Task: estimate the DFT-HSE06 result for Ba2ZnO3 [Immm].
Answer: computed minimum direct energy gap 2.169 eV